TaIrCu3Ni (R3m, no. 160); MS-PBEl; V/N: 12 Å³ per atom
Al5Ga3As6Sb2 (Cm, no. 8); DFT-r2SCAN; V/N: 24 Å³ per atom
HgZn2S2Se (R3m, no. 160); MACE-MPA-0 (machine-learned potential); V/N: 23 Å³ per atom
La3Pt2NiZn3 (P-62m, no. 189), neutral platinum interstitial (Pt_i), 27-atom host supercell; DFT-PBEsol; DOS within ~0.4 eV of EF: 0.609 states/eV per atom
(110)-oriented Hf2MoPd surface (P4/mmm, no. 123), 9.3 Å thin film; HISS; vacuum work function: 4.1 eV
Y2ScInN4 (Pmm2, no. 25), cadmium atom occupying an indium lattice site (Cd_In), 1 in every 4 substituted; DFT-r2SCAN (remark: doubtful: the moment doesn't fit the electron count, so bands are partly filled on this k-mesh); total magnetization of the cell: 0.662 Bohr magnetons; maximum local spin moment: 0.117 Bohr magnetons
(001)-oriented Fe2IrRh6 surface (C2/m, no. 12), 19.3 Å thin film; DFT-PBEsol; specific surface energy: 2.5 J/m2
Na2YInI6 (R3, no. 146), neutral sodium monovacancy (V_Na) (site 1 of 2), relative to the pure elements, supercell of 30 atoms; DFT-r2SCAN; formation energy E_f: 3.0 eV
CoPt5 (P4/mmm, no. 123); DFT-PBEsol; C13: 218.8 GPa; C33: 353.5 GPa; C44: 86.63 GPa; maximum local spin moment: 1.974 Bohr magnetons; Voigt-Reuss-Hill Poisson ratio ν_VRH: 0.358; isotropic aggregate VP: 4.419 km/s
W5Si3 (C2/c, no. 15), bismuth atom occupying a tungsten lattice site (Bi_W) (15-fold site), 1 in every 20 substituted; DFT-PBEsol; energy of substitution: 4.4 eV
(010)-oriented Bi2Te2Se surface (P21/m, no. 11), 6.5 Å thin film; TM (remark: doubtful: the cell's symmetry or starting geometry may have kept it from a lower structure); E_vac − E_CBM: 4.4 eV
(10-11)-oriented In6Al7 surface (R-3m, no. 166), 14.3 Å thin film; DFT-PBEsol; mean NN distance: 2.898 Å; separation of the film's two opposite outermost atomic planes: 13.80 Å; shortest interatomic distance d_min: 2.743 Å
CsRhSe2 (R3m), (11-20) surface, 5.8 Å film; DFT (LDA); E_vac − E_VBM: 3.1 eV
RbKNaCuF6 (F-43m); SevenNet-l3i5 (machine-learned potential); transverse wave speed cT in a polycrystalline solid: 2.515 km/s; Debye temperature (elastic): 338.0 K
(101)-oriented Zr4CoPt surface (P4/mcc, no. 124), 4.1 Å thin film; PET-OMat-S (machine-learned potential); specific surface energy: 1.6 J/m2
Si4C (C2), neutral C vacancy, 40-atom cell, Si-rich; PET-OMat-S (machine-learned potential); formation energy E_f: 2.4 eV